Calculated properties

aqueous half-reaction [Ce(C2O4)(H2O)6]²⁺ + e⁻ ⇌ [Ce(C2O4)(H2O)6]⁺, ligand, in any protonation state: oxalate by PBE0-D3(BJ)/SMD//B3LYP-D4 with no outer waters and a literature proton hydration energy (remark: the same calculation in ωB97M-V/SMD missed its lab check; the method's mean absolute error on like measurements is 0.38 V) => standard reduction potential vs. SHE 1.97 V